Calculations on neutral V_Pt in cubic NiPtFe6 [Fm-3m, no. 225] (32-atom host supercell, chemical potentials taken from the elemental phases) with DFT-r2SCAN (remark: doubtful: it includes the strain energy of another functional's geometry) yield a defect formation enthalpy ΔHf of 2.74 eV.

With DFT-PBEsol, we obtain for a neutral S vacancy in a sheet of WS2 (36-atom cell, S-rich) a defect formation enthalpy ΔHf of 3.06 eV.

With r²SCAN+D3(BJ), we obtain for neutral V_Te (site 1 of 4) in monoclinic molybdenum(IV) telluride [P2_1/m, no. 11] (24-atom cell, Mo-rich growth conditions) a defect formation enthalpy ΔHf of 2.62 eV.

Calculations on neutral V_O in α-dilithium oxide (48-atom cell, Li-rich growth conditions) with PET-OMat-S+D3(BJ) (machine-learned potential) yield a defect formation enthalpy ΔHf of 1.40 eV.

With DFT-PBEsol, we obtain for neutral V_Ti in titanium(III) nitride (32-atom cell, N-rich growth conditions) a defect formation enthalpy ΔHf of 0.02 eV.

With r²SCAN+rVV10, we obtain for a neutral Nb-on-Sn antisite in Nb2CSn MAX phase [P63/mmc] (32-atom cell, from the pure elements) (remark: doubtful: it includes the strain energy of another functional's geometry) a defect formation enthalpy ΔHf of 0.59 eV.

With DFT-PBEsol, we obtain for neutral V_Ti in cubic titanium orthosilicate [F-43m, no. 216] (24-atom host supercell, chemical potentials taken from the elemental phases) a defect formation enthalpy ΔHf of 17.33 eV.

Calculations on neutral Li_i in monoclinic Ga3P2As [Cm, no. 8] (36-atom host supercell, chemical potentials taken from the elemental phases) with DFT-PBE yield a defect formation enthalpy ΔHf of 0.49 eV.

With revPBE+D3(BJ), we obtain for neutral V_Se (site 2 of 3) in monoclinic Mg2SSe [Cm, no. 8] (36-atom host supercell, chemical potentials taken from the elemental phases) (remark: doubtful: it includes the strain energy of another functional's geometry) a defect formation enthalpy ΔHf of 4.04 eV.

Calculations on a neutral N vacancy (site 6 of 8) in Ge5SiN8 [Pm] (28-atom cell, from the pure elements) with PBEsol+D3 (remark: doubtful: it includes the strain energy of another functional's geometry) yield a defect formation enthalpy ΔHf of 2.60 eV.

Calculations on a neutral N vacancy in Th2N2Se [I4/mmm] (25-atom cell, from the pure elements) with r²SCAN+D3(BJ)-ATM (remark: doubtful: it includes the strain energy of another functional's geometry) yield a defect formation enthalpy ΔHf of 4.60 eV.

Calculations on a neutral Li interstitial in YNbO4 [P21] (24-atom cell, from the pure elements) with revPBE (remark: doubtful: it includes the strain energy of another functional's geometry) yield a defect formation enthalpy ΔHf of 0.16 eV.

Calculations on a neutral H interstitial in SiO2 [P1] (24-atom cell, Si-rich) with PBE+D3(BJ) (remark: doubtful: it includes the strain energy of another functional's geometry) yield a defect formation enthalpy ΔHf of 2.17 eV.

Calculations on a neutral S vacancy (site 1 of 2) in Cd5S2SeTe2 [Cm] (30-atom cell, from the pure elements) with DFT-PBEsol yield a defect formation enthalpy ΔHf of 2.73 eV.

Calculations on neutral As_i in rhombohedral Al2PAs [R3m, no. 160] (52-atom host supercell, chemical potentials taken from the elemental phases) with DFT-r2SCAN (remark: doubtful: it includes the strain energy of another functional's geometry) yield a defect formation enthalpy ΔHf of 3.97 eV.

With PBE+D3(BJ), we obtain for neutral V_In in tetragonal Al2GaInN4 [P-42m, no. 111] (32-atom host supercell, chemical potentials taken from the elemental phases) a defect formation enthalpy ΔHf of 5.88 eV.